- cubic ordered Ga0.75Al0.25P (P-43m, no. 215), carbon substituting for gallium, chemically ordered alloy: r2SCAN number of unpaired electrons per defect of charge +1 0.0, number of unpaired electrons per defect of charge 0 1, number of unpaired electrons per defect of charge -1 0.0, C site-projected magnetic moment inside the PAW augmentation sphere, defect charge 0 0.28 μB
- tetragonal ordered Mg0.5Zn0.5Se (P-4m2, no. 115), iridium substituting for magnesium, chemically ordered alloy: r2SCAN+rVV10 (remark: the spin is unsure) number of unpaired electrons per defect of charge +2 1, number of unpaired electrons per defect of charge +1 2, number of unpaired electrons per defect of charge 0 3, number of unpaired electrons per defect of charge -1 2, Ir site-projected magnetic moment inside the PAW augmentation sphere, defect charge +2 0.56 μB, Ir site-projected magnetic moment inside the PAW augmentation sphere, defect charge +1 1.15 μB
- InAlP2 (P-4m2), Nb on Al's site: r2SCAN (remark: the spin is unsure) number of unpaired electrons per defect of charge +2 0.0, number of unpaired electrons per defect of charge +1 1, number of unpaired electrons per defect of charge 0 2, number of unpaired electrons per defect of charge -1 3, Nb site-projected magnetic moment inside the PAW augmentation sphere, defect charge +1 0.70 μB, Nb site-projected magnetic moment inside the PAW augmentation sphere, defect charge 0 1.27 μB
- rhombohedral LaAlO3, niobium substituting for aluminum: r2SCAN (remark: the spin is unsure) number of unpaired electrons per defect of charge +2 0.0, number of unpaired electrons per defect of charge +1 1, number of unpaired electrons per defect of charge 0 2, number of unpaired electrons per defect of charge -1 3, Nb site-projected magnetic moment inside the PAW augmentation sphere, defect charge +1 0.65 μB, Nb site-projected magnetic moment inside the PAW augmentation sphere, defect charge 0 1.22 μB
- zircon-type HfSiO4, carbon substituting for oxygen: r2SCAN (remark: the spin is unsure) number of unpaired electrons per defect of charge +2 0.0, number of unpaired electrons per defect of charge +1 1
- orthorhombic Si2CN4 (Aea2, no. 41), lead substituting for carbon: r2SCAN (remark: the spin is unsure) number of unpaired electrons per defect of charge +1 1, number of unpaired electrons per defect of charge 0 0.0, number of unpaired electrons per defect of charge -1 1, number of unpaired electrons per defect of charge -2 0.0, number of unpaired electrons per defect of charge -3 1, Pb site-projected magnetic moment inside the PAW augmentation sphere, defect charge +1 0.08 μB
- cubic ordered In0.25Al0.75P (P-43m, no. 215), calcium substituting for indium, chemically ordered alloy: r2SCAN number of unpaired electrons per defect of charge 0 1, number of unpaired electrons per defect of charge -1 0.0